DFT results

HfC [Fm-3m], dissolved Mn, rich limits set by the pure elements or spontaneous vacancies, ignoring other compounds; optB86b-vdW on r²SCAN geometries (remark: the same calculation in r2SCAN missed its lab check); activation energy for C-vacancy-mediated diffusion at equilibrium under Hf-rich conditions, referenced to the most stable site: 4.18 eV; Q (V_C mechanism, equilibrium, C-rich, from the most stable site): 8.43 eV